Calculated properties

Compound; System; Functional; Remark; Result
Pca2_1 HfO2 (110) slab in vacuum (10 cation layers); bulk polarization along c, pristine surfaces; one-shot HSE06 on r²SCAN+rVV10 orbitals and geometries; "not checked against measurements; the k-mesh can miss a band edge"; electron affinity (from the bulk band edge, mean of both faces) 0.73 eV
free-standing ZrO2 slab (parent phase: tetragonal P42/nmc, orientation: (100), cation layers: 8); Miller indices referred to a 3.6 × 3.6 × 5.2 Å cell, 1 NH3 adsorbed per 37 Å² surface cell on each side; one-shot HSE06 on r²SCAN+rVV10 orbitals and geometries; "not checked against measurements; it may have no barrier to the lower form; sensitive to the arrangement of H; only metastable; the k-mesh can miss a band edge"; "electron affinity (from the bulk band edge, face with the higher vacuum level) 2.27 eV; electron affinity (from the bulk band edge, face with the lower vacuum level) 1.32 eV"
free-standing (211) slab of antipolar orthorhombic (Pbca) Hf0.5Zr0.5O2 with 2 cation layers; hkl relative to a 10.0 Å × 5.2 Å × 5.1 Å cell, alternating Hf and Zr cation planes, unpassivated; r²SCAN+rVV10; "not checked against measurements; it may have no barrier to the lower form; only metastable; the k-mesh can miss a band edge"; "electron affinity (from the bulk band edge, face with the higher vacuum level) 2.91 eV; electron affinity (from the bulk band edge, face with the lower vacuum level) 2.87 eV"
unsupported (100) thin film of I41/amd anatase TiO2 with a thickness of 8 metal-atom layers; 2 by 1 cell, each surface having taken up 2 H2O for every 72 Å²; r²SCAN+rVV10; "not checked against measurements; sensitive to the arrangement of H; the k-mesh can miss a band edge"; electron affinity (from the bulk band edge, mean of both faces) 4.50 eV